First-principles data

Sb substituting for Ir in amorphous Ir45Ta55, mean over sites / r2SCAN meta-GGA (remark: not checked against measurements; a learned potential made the glass; only 2 sites gave a value; sites were chosen for an easy hop of the host's atom) / impurity–vacancy binding energy with a neighboring V_Ir (positive values mean attraction): 0.30 eV / hopping barrier to a neighbouring vacant Ir site: 0.39 eV